Simulation summary

DFT-PBEsol run on Sr6SnS8 [Fm-3m] finished: C44 = 22.49 GPa, Poisson's ratio from the Hill-averaged bulk and shear moduli = 0.248, polycrystalline longitudinal elastic wave velocity v_l = 4.889 km s⁻¹, shear sound speed (polycrystalline) = 2.829 km s⁻¹, Debye temperature from elastic wave velocities = 309.3 K
SevenNet-l3i5 (machine-learned potential) run on InNiVBr6 [P312] (remark: not the ground state; doubtful: it relaxed to a cell whose proportions differ from the given one's by over 8%) finished: C44 = 8.23 GPa, Poisson's ratio from the Hill-averaged bulk and shear moduli = 0.258, polycrystalline longitudinal elastic wave velocity v_l = 2.601 km s⁻¹, shear sound speed (polycrystalline) = 1.487 km s⁻¹, Debye temperature from elastic wave velocities = 159.7 K
PET-MAD-S 1.6 (machine-learned potential) run on Y3Au2Ge [P4/mmm, #123] finished: C44 = 24.53 GPa, Poisson's ratio from the Hill-averaged bulk and shear moduli = 0.379, polycrystalline longitudinal elastic wave velocity v_l = 3.416 km s⁻¹, shear sound speed (polycrystalline) = 1.510 km s⁻¹, Debye temperature from elastic wave velocities = 178.1 K
PET-OMat-S (machine-learned potential) run on MgZn2WO6 [R3, #146] finished: C44 = 61.15 GPa, Poisson's ratio from the Hill-averaged bulk and shear moduli = 0.291, polycrystalline longitudinal elastic wave velocity v_l = 6.036 km s⁻¹, shear sound speed (polycrystalline) = 3.276 km s⁻¹, Debye temperature from elastic wave velocities = 486.9 K
DFT-HSE06 run on Ti3RhNi2 [P4/mmm, #123] finished: C44 = 3.97 GPa, Poisson's ratio from the Hill-averaged bulk and shear moduli = 0.440
PET-OMat-S (machine-learned potential) run on Er2SbSe [R-3m, #166] finished: C44 = 54.77 GPa, Poisson's ratio from the Hill-averaged bulk and shear moduli = 0.280, polycrystalline longitudinal elastic wave velocity v_l = 3.612 km s⁻¹, shear sound speed (polycrystalline) = 1.997 km s⁻¹, Debye temperature from elastic wave velocities = 223.1 K
PET-OMat-S+D3(BJ) (machine-learned potential) run on Zn4S2SeTe [P3m1] finished: C44 = 20.35 GPa, Poisson's ratio from the Hill-averaged bulk and shear moduli = 0.323, polycrystalline longitudinal elastic wave velocity v_l = 4.398 km s⁻¹, shear sound speed (polycrystalline) = 2.250 km s⁻¹, Debye temperature from elastic wave velocities = 266.5 K
DFT-PBEsol run on Ta3TiC2Sn2 [P3m1, #156] finished: C44 = 107.1 GPa, Poisson's ratio from the Hill-averaged bulk and shear moduli = 0.300, polycrystalline longitudinal elastic wave velocity v_l = 4.340 km s⁻¹, shear sound speed (polycrystalline) = 2.320 km s⁻¹, Debye temperature from elastic wave velocities = 311.6 K
EAM (force field) run on Pt4Cu [I4/mmm, #139] finished: C44 = 89.14 GPa, Poisson's ratio from the Hill-averaged bulk and shear moduli = 0.375, polycrystalline longitudinal elastic wave velocity v_l = 4.096 km s⁻¹, shear sound speed (polycrystalline) = 1.830 km s⁻¹, Debye temperature from elastic wave velocities = 254.0 K
PET-OMat-S (machine-learned potential) run on La2CuNiSb2 [P-6m2, #187] finished: C44 = 45.81 GPa, Poisson's ratio from the Hill-averaged bulk and shear moduli = 0.288, polycrystalline longitudinal elastic wave velocity v_l = 4.145 km s⁻¹, shear sound speed (polycrystalline) = 2.262 km s⁻¹, Debye temperature from elastic wave velocities = 259.2 K
SevenNet-l3i5 (machine-learned potential) run on Ti3HfCN3 [P4/mmm] finished: C44 = 133.3 GPa, Poisson's ratio from the Hill-averaged bulk and shear moduli = 0.260, polycrystalline longitudinal elastic wave velocity v_l = 7.906 km s⁻¹, shear sound speed (polycrystalline) = 4.500 km s⁻¹, Debye temperature from elastic wave velocities = 682.8 K
PET-MAD-S 1.6 (machine-learned potential) run on Pt5InGe [P4/mmm, #123] finished: C44 = 64.75 GPa, Poisson's ratio from the Hill-averaged bulk and shear moduli = 0.337, polycrystalline longitudinal elastic wave velocity v_l = 3.869 km s⁻¹, shear sound speed (polycrystalline) = 1.920 km s⁻¹, Debye temperature from elastic wave velocities = 252.7 K
DFT-PBEsol run on HfTiCu [P4/mmm] finished: C44 = 81.12 GPa, intraband plasma frequency ω_p (isotropic average) = 3.126 eV, Drude ħω_p (ab-plane component) = 3.336 eV, unscreened plasma frequency along c = 2.656 eV, orientation-averaged ρλ product = 18.25 10⁻¹⁶ Ω m², in-plane ρλ product = 15.45 10⁻¹⁶ Ω m²
MACE-MPA-0 (machine-learned potential) run on LaIr2Zn2B [P4/mmm, #123] finished: C44 = 65.99 GPa, Poisson's ratio from the Hill-averaged bulk and shear moduli = 0.275, polycrystalline longitudinal elastic wave velocity v_l = 4.715 km s⁻¹, shear sound speed (polycrystalline) = 2.626 km s⁻¹, Debye temperature from elastic wave velocities = 339.8 K
MACE-MPA-0+D3(BJ) (machine-learned potential) run on Sn3GeS2Se6 [P3m1] finished: C44 = 8.08 GPa, Poisson's ratio from the Hill-averaged bulk and shear moduli = 0.266
PET-OMAD-S+D3(BJ) (machine-learned potential) run on Al4NPAs2 [I-4, #82] finished: C44 = 61.22 GPa, Poisson's ratio from the Hill-averaged bulk and shear moduli = 0.302, Vickers hardness (empirical model) = 6.873 GPa, polycrystalline longitudinal elastic wave velocity v_l = 6.753 km s⁻¹, shear sound speed (polycrystalline) = 3.595 km s⁻¹, Debye temperature from elastic wave velocities = 457.7 K